Simulation summary

[MACE-MPA-0 (machine-learned potential)] Pd2Sn (P-62m): heat of formation = -0.53 eV per atom
[r2SCAN] AgCu2BiF8 (I-4), neutral copper vacancy (site 1 of 2), 24-atom cell: maximum spin magnetic moment on a single atom = 0.769 μB
[r2SCAN] BiAs3 (R-3m) (remark: doubtful: it relaxed to a cell whose proportions differ from the given one's by over 8%): mean atomic volume = 27.3 Å^3/atom
[PET-MAD-S 1.6 (machine-learned potential)] ordered ZnS0.6Se0.4(100) slab (Imm2), 7.7 Å film: surface energy per unit area = 0.48 J/m^2
[PBEsol+DMFT] ordered Hf0.75Ti0.25Te2 (R-3m), nanosheet, 1 layer: largest lasting magnetic moment of any d shell in the paramagnetic regime = 0.207 μB, max. d-shell μ_inst = 1.524 μB
[r²SCAN+D3(BJ)-ATM] Ba3Mg4La(110) slab (P4/mmm), 8.8 Å film: density of states N(E) averaged over approximately EF ± 0.2 eV = 1.226 states/eV per atom
[LDA] Sn2SSe3 (Cm) (remark: doubtful: it includes the strain energy of another functional's geometry): heat of formation = -0.37 eV per atom
[HSE06+D3(BJ)] ordered PtSe1.5Te0.5 (P1), neutral platinum vacancy (next to 3 Se and 3 Te), 36-atom cell, from the pure elements (remark: doubtful: it includes the strain energy of another functional's geometry): formation energy E_f = 3.23 eV